Computed values

Pt3Nb in No. 59, r2SCAN-relaxed structure, a < c < b | HSE06 | Fermi velocity averaged over the Fermi surface: 5.22 ×10⁵ m/s
monoclinic Ga2O3, V_O-Mg_Ga, charge 0, spin 1/2, on the O site with 3 Ga at a mean 1.91 Å and the Ga site with 6 O at a mean 2.00 Å, about C1 symmetry, nucleus: O with 3 Ga at 1.88 to 2.04 Å and 1 Mg at 2.11 Å, 4.26 Å from the atom with the most spin | HSE06 (remark: this charge is never the stable one) | integrated p spin density inside the atomic PAW sphere: 0.007 electrons
single F-for-O substitution in an amorphous oxide with cation composition In:Ga:Zn = 2:1:3, O site, host d(O–In) = 2.15, 2.18, 2.22, 2.28 Å, E_F = E_CBM, μ = ½E(F2) and ½E(O2) | r2SCAN (remark: a learned potential made the glass; not checked against measurements; one site in one model; in a larger cell the conduction band may take its electrons; includes a lasting rearrangement of the glass) | formation energy in charge state -1: 1.04 eV
amorphous In-Ga-O with In:Ga = 2:1, In atom (bonded to 6 O at 2.09 to 2.47 Å), defect-free quenched configuration #1 | r2SCAN (remark: such values missed their lab check, which had only other elements; a learned potential made the glass) | C_Q(¹¹⁵In): -243 MHz | EFG asymmetry parameter η: 0.58
gaseous AsH, name: arsenic monohydride | ωB97M-V//ωB97X-D3(BJ) | As 4p character of the orbital vacated on vertical ionization: 99 % | root-mean-square radius of the orbital emptied on vertical ionisation: 1.4 Å
gas-phase reaction Ga(OEt)3 → GaH(OEt)2 + MeCHO | transition-state theory on ωB97M(2)//PBE0-D3(BJ) (remark: not checked against measurements) | base-10 logarithm of the high-pressure limiting rate constant (in s⁻¹) at 200 °C: -3.8 | base-10 logarithm of the high-pressure limiting rate constant (in s⁻¹) at 300 °C: -0.7 | base-10 logarithm of the high-pressure limiting rate constant (in s⁻¹) at 400 °C: 1.5
SiBr2 on Si-terminated tetragonal WSi2(112) | detailed balance with unit sticking on RPBE//rev-vdW-DF2 (remark: the same calculation in rev-vdW-DF2 missed its lab check on binding energies) | lg(k_des/s⁻¹) at T = 200 °C: 2.6 | lg(k_des/s⁻¹) at T = 300 °C: 5.1 | lg(k_des/s⁻¹) at T = 400 °C: 6.8
amorphous In-Zn oxide (In:Zn = 1:3), O atom (bonded to 1 In and 3 Zn; 3.71 Å from the defect) at interstitial H (charge -1; as H on metal; nearest metals Zn at 1.7 Å, Zn at 1.8 Å, Zn at 2.5 Å, Zn at 2.6 Å and Zn at 3.0 Å) | r2SCAN (remark: not checked against measurements; a learned potential made the glass; usually not the lowest form at this charge; includes a lasting rearrangement of the glass; without the cell's charged background, about 0.2 eV higher per unit of positive charge; with the core hole its sign may differ) | initial-state chemical shift of the O 1s binding energy from its mean in the defect-free film: 0.04 eV | change in the atom's initial-state O 1s binding energy on introducing the defect: -0.09 eV
bare anatase TiO2(101), ligand transfer O* + SOCl2 → O-SOCl* + Cl*, which hands Cl to a top Ti atom (originally bonded to 5 O), 1.55 nm² cell | r2SCAN+rVV10 | interatomic Cl-Ti distance in the activated complex (bond made by the reaction): 2.51 Å | interatomic S-O distance in the activated complex (bond made by the reaction): 2.09 Å | S-Cl separation at the saddle point (bond broken in the reaction): 2.60 Å | lower limit of the imaginary vibrational frequency at the transition state: 190 1/cm
rock-salt ZrN, monocrystalline with (001) top facet, current flow in the plane of that facet and normal to [110], zero surface specularity | r2SCAN + a Boltzmann size-effect model (remark: not checked against measurements; its bulk resistivity comes from a calculation that missed its lab check; the phonons aren't converged) | electrical resistivity as a 5 nm thin film at 295 K: 19.2 micro-ohm cm | electrical resistivity as a 10 nm thin film at 295 K: 16.7 micro-ohm cm | electrical resistivity as a 20 nm thin film at 295 K: 15.4 micro-ohm cm
bixbyite In2O3 in Ia-3, Cu on In's site, S6-symmetric In site, charge +2, no free-carrier scattering, 1e20 defects/cm³ | HSE06 (partly with r2SCAN force constants) + T-matrix and Boltzmann transport (remark: the same calculation in r2SCAN missed its lab check on dopants that give free carriers; the defect's scattering is probably a little low) | 200 K lattice thermal conductivity: 18.9 W/m-K | 400 K lattice thermal conductivity: 8.66 W/m-K | 600 K lattice thermal conductivity: 5.93 W/m-K
amorphous Si3N4 with 4.3 NH2 and 4.3 NH per nm², tris(acetylacetonato)ruthenium adsorbed on a full inhibitor layer of acetic acid (bound by AcOH + NH2* → C2H3O2* + NH3; 4.3 per nm²), less one molecule per cell,, 1.16 nm² cell | transition-state theory on rev-vdW-DF2//r2SCAN+rVV10 (remark: not checked against measurements; one patch of a glass that a learned potential made; the slab has a lower form; with estimated vibrations) | E_a(molecular desorption, 250 °C) in the Arrhenius rate law: 0.94 eV | lg(k_des/s⁻¹), molecular desorption, T = 150 °C: 8.0 | lg(k_des/s⁻¹), molecular desorption, T = 250 °C: 10.2 | lg(k_des/s⁻¹), molecular desorption, T = 350 °C: 11.6
gas-phase OH⁺ formation via e⁻ + InF(OH)2 → InF(OH) + OH⁺ + 2e⁻ | PBE0-D3(BJ)//ωB97X-D3(BJ) (remark: not checked against measurements) | thermochemical threshold E_th(0 K): 16.26 eV
dissociative ionization of gas-phase WOCl4 by electron impact to give WOCl3⁺ + Cl + 2e⁻ | PBE0-D3(BJ)//ωB97X-D3(BJ) (remark: not checked against measurements) | thermochemical threshold E_th(0 K): 10.93 eV
molybdenite (MoS2) in No. 194, point defect In_Mo | r2SCAN+rVV10 with HSE06 band edges (remark: a lower state may be missing; this method missed its lab check) | charge-state transition level (0/-) referenced to the VBM: 0.52 eV | charge-state transition level (0/-) under the CBM: 0.96 eV | charge-state transition level (-/2-) referenced to the VBM: 0.99 eV | charge-state transition level (-/2-) under the CBM: 0.48 eV
isolated Cr⁰–Ni⁰ atom pair, spin-polarized (unrestricted), lowest state found | scalar-relativistic r2SCAN | ⟨S²⟩ value at R = 0.6 Å: 6.03 | ⟨S²⟩ value at R = 0.7 Å: 6.03 | ⟨S²⟩ value at R = 0.8 Å: 6.04 | ⟨S²⟩ value at R = 0.9 Å: 6.03 | ⟨S²⟩ value at R = 1 Å: 2.14 | ⟨S²⟩ value at R = 1.1 Å: 2.07